| compound | space group | functional | average Zr Bader charge [e] | average Pd Bader charge [e] | average Pt Bader charge [e] | average Zn Bader charge [e] |
|---|---|---|---|---|---|---|
| hexagonal Zr₃Pd₂PtZn₃ intermetallic | #189 | r2SCAN | 1.66 | -1.62 | -1.50 | -0.08 |